DFT results

With AM05, we obtain for ordered Ga0.5Al0.5N (space group No. 156) (+2% uniaxial strain along [1-100], other dimensions held) a mean electron mass of 0.22 electron masses.